Simulation summary

Calculations on SrZrSbAsO8 in Cm with DFT (PBEsol) (remark: doubtful: the cell and its end members may not have kept one structure) yield a SrZrAs$_{2}$O$_{8}$–SrZrSb$_{2}$O$_{8}$ mixing energy (C2/m endmembers as reference) of 58.52 meV per atom.